Sc2HfN3 (Immm) was studied in DFT (r2SCAN), where its ρ_calc equals 7.53 g/cc, its formation energy with respect to competing phases equals -3 meV/atom, its cohesive energy (E_coh) equals 6.96 eV atom⁻¹ and its total density of states (TDOS) at EF equals 0.18 per eV per atom. zinc-blende CuCl (F-43m) was studied in optB86b-vdW, where its ρ_calc equals 4.26 g/cc and its formation energy with respect to competing phases equals 62 meV/atom. In experiments on it, the density is 4.136 g/cm³ (nantokite, synthetic). CsTaF6 (R-3) was studied in DFT (r2SCAN), where its ρ_calc equals 4.90 g/cc, its formation energy with respect to competing phases equals -64 meV/atom and its cohesive energy (E_coh) equals 5.28 eV atom⁻¹. Within DFT (r2SCAN), Y2Mo3O12 (R-3c) is found to have a ρ_calc of 2.95 g/cc, a formation energy with respect to competing phases of 9 meV/atom and a cohesive energy (E_coh) of 6.20 eV atom⁻¹. Experimentally, Y2Mo3O12 (tetragonal, P-421m) has a density of 4.79 g/cm³. AgCu2TaTeSe3 (Cm) was studied in DFT (r2SCAN), where its ρ_calc equals 6.27 g/cc, its formation energy with respect to competing phases equals 6 meV/atom and its cohesive energy (E_coh) equals 4.07 eV atom⁻¹. IrV2O6 (P42/mnm) was studied in DFT (r2SCAN), where its ρ_calc equals 7.18 g/cc, its formation energy with respect to competing phases equals 31 meV/atom, its cohesive energy (E_coh) equals 5.78 eV atom⁻¹ and its total density of states (TDOS) at EF equals 0.11 per eV per atom. CsTlNi2Mo3O12 (P213) was studied in r2SCAN+U, where its ρ_calc equals 5.00 g/cc. Within DFT (r2SCAN), DyYO2S (P3m1) is found to have a ρ_calc of 6.39 g/cc and a formation energy with respect to competing phases of 0 meV/atom.